DFT results

Crystal & Symmetry & Case & Method & Remark & Result \\
\hline
(10-10) ZnRh$_4$Hf$_2$Sc surface & R-3m, #166 & film thickness 3.9 Å & HSE & - & density of states within about 0.2 eV of the Fermi energy 0.397 states/eV per atom \\
HfCoNiGa & F-43m & - & GGA-PBEsol & - & density of states within about 0.2 eV of the Fermi energy 0.809 states/eV per atom; mean Fermi speed 3.003 10⁵ m/s; G$_{VRH}$ 52.41 GPa; Young's modulus (Voigt–Reuss–Hill average) 143.7 GPa; single-crystal elastic constant C11 223.4 GPa; single-crystal elastic constant C12 166.4 GPa \\
NbHf$_4$S$_{10}$ & C2/m, #12 & sheet, 1-layer & rVV10 & - & density of states within about 0.2 eV of the Fermi energy 0.349 states/eV per atom \\
Mg4ZnIn5 & P4/mmm & - & LDA & - & density of states within about 0.2 eV of the Fermi energy 0.368 states/eV per atom \\
(110) TaTi$_8$ surface & I4/mmm, #139 & film thickness 12.2 Å & r²SCAN & - & density of states within about 0.2 eV of the Fermi energy 1.913 states/eV per atom \\
(10-10) SnTiZr surface & P-62m, #189 & film thickness 19.3 Å & HSE & - & density of states within about 0.2 eV of the Fermi energy 0.563 states/eV per atom \\
RhCoNiAl3 & P4mm & (110) surface, 6.2 Å film & BEEF-vdW & - & density of states within about 0.2 eV of the Fermi energy 0.473 states/eV per atom; spin polarisation near the Fermi level -5.94 %; largest single-site spin moment (m$_{max}$) 0.182 μ_B \\
(100) WTa$_4$C$_5$ surface & C2/m, #12 & film thickness 9.0 Å & HSE & - & density of states within about 0.2 eV of the Fermi energy 0.295 states/eV per atom \\
Mo6Ni7 & R-3m & (10-11) surface, 8.0 Å film & HSEsol & - & density of states within about 0.2 eV of the Fermi energy 0.733 states/eV per atom \\
(100) Nb$_2$TiHfGe$_2$ surface & I4mm, #107 & film thickness 7.6 Å & r²SCAN & - & density of states within about 0.2 eV of the Fermi energy 1.106 states/eV per atom \\
(110) WVGeSi$_3$ surface & P4mm, #99 & film thickness 6.8 Å & GGA-PBEsol & - & density of states within about 0.2 eV of the Fermi energy 0.889 states/eV per atom \\
InCo$_2$Nb$_2$ & P4/mbm, #127 & - & r²SCAN+SOC & - & density of states within about 0.2 eV of the Fermi energy 0.704 states/eV per atom \\
GaNbHf$_2$ & - & (110) film, ~7 Å thick & r²SCAN & - & density of states within about 0.2 eV of the Fermi energy 1.000 states/eV per atom \\
(110) ZnAgAu$_2$ surface & P4/mmm, #123 & film thickness 10.4 Å & r²SCAN & doubtful & density of states within about 0.2 eV of the Fermi energy 0.213 states/eV per atom \\
LaSc5Zn4 & P4/mmm & (110) surface, 9.4 Å film & GGA-PBEsol & - & density of states within about 0.2 eV of the Fermi energy 1.269 states/eV per atom \\
(10-10) BiCs$_2$F$_6$ surface & P-3m1, #164 & film thickness 16.8 Å & r²SCAN+SOC & doubtful: the average over energy may be far from the value at the Fermi level itself, and can even change the other way & density of states within about 0.2 eV of the Fermi energy 0.565 states/eV per atom \\
Ta3NbMo2 & P4/mmm & - & GGA-PBEsol & - & density of states within about 0.2 eV of the Fermi energy 0.935 states/eV per atom; G$_{VRH}$ 67.91 GPa; Young's modulus (Voigt–Reuss–Hill average) 185.2 GPa; single-crystal elastic constant C11 349.9 GPa; single-crystal elastic constant C12 166.6 GPa; single-crystal elastic constant C13 166.9 GPa \\
SnSi3CGe3 & R3m & - & GGA-PBEsol & - & density of states within about 0.2 eV of the Fermi energy 0.042 states/eV per atom \\
PdAuAl4 & - & (101) film, about 14 Å thick ({111} on the underlying cubic axes) & optB86b-vdW & doubtful & density of states within about 0.2 eV of the Fermi energy 0.431 states/eV per atom \\
Ir$_4$LaGe$_6$ & - & (001) film, ≈9-Å-thick layer, indices in the ordered crystal's lattice basis & r²SCAN & - & density of states within about 0.2 eV of the Fermi energy 0.394 states/eV per atom \\
Al$_5$Cu & Pmmm, #47 & - & GGA-PBEsol & - & density of states within about 0.2 eV of the Fermi energy 0.347 states/eV per atom \\
(10-10) Rh$_2$BaSb surface & R-3m, #166 & film thickness 3.9 Å & GGA-PBEsol & doubtful: the average over energy may be far from the value at the Fermi level itself, and can even change the other way & density of states within about 0.2 eV of the Fermi energy 0.509 states/eV per atom \\
CrV$_2$B$_6$ & P6/mmm, #191 & - & GGA-PBEsol & - & density of states within about 0.2 eV of the Fermi energy 0.472 states/eV per atom; spin polarisation near the Fermi level 12.23 %; G$_{VRH}$ 223.5 GPa; Young's modulus (Voigt–Reuss–Hill average) 528.8 GPa; single-crystal elastic constant C11 693.0 GPa; single-crystal elastic constant C12 134.1 GPa \\
ZrYAs & I4/mmm, #139 & - & r²SCAN+D3(BJ) & - & density of states within about 0.2 eV of the Fermi energy 0.797 states/eV per atom \\